Calculated properties

1. polar Pca2₁ phase of HfO2 with 6.25 cat.% La and 6.25 cat.% Nb, clamped to the polar phase's (001) plane at -2% biaxial strain, in its own lowest orientation, one quasi-random Hf28La2Nb2O64 cell: r²SCAN+rVV10 average QTAIM atomic charge of La 2.15 e, average QTAIM atomic charge of Hf 2.73 e, average QTAIM atomic charge of Nb 2.87 e, average QTAIM atomic charge of O -1.35 e
2. lanthanum- and chlorine-doped ZrO2 in the nonpolar Pbcn o-phase (6.25% of cation sites and 3.12% of anion sites, respectively), stress-free, one quasi-random Zr30La2O62Cl2 cell: r²SCAN+rVV10 average QTAIM atomic charge of La 2.17 e, average QTAIM atomic charge of Zr 2.68 e, average QTAIM atomic charge of O -1.34 e, average QTAIM atomic charge of Cl -0.72 e
3. polar Pca2₁ phase of Hf0.5Zr0.5O2 with 6.25 cat.% La and 6.25 cat.% Ta, clamped to the polar phase's (001) plane at 0% biaxial strain, in its own lowest orientation, one quasi-random Hf14Zr14La2Ta2O64 cell: r²SCAN+rVV10 average QTAIM atomic charge of La 2.15 e, average QTAIM atomic charge of Hf 2.73 e, average QTAIM atomic charge of Zr 2.69 e, average QTAIM atomic charge of Ta 3.03 e, average QTAIM atomic charge of O -1.35 e
4. antipolar Pbca phase of ZrO2 with 6.25% of the cations replaced by La, another 6.25% by Sc and 3.12% of the O atoms removed for charge compensation, stress-free, one quasi-random Zr28La2Sc2O62 cell: r²SCAN+rVV10 average QTAIM atomic charge of La 2.12 e, average QTAIM atomic charge of Zr 2.68 e, average QTAIM atomic charge of Sc 2.14 e, average QTAIM atomic charge of O -1.35 e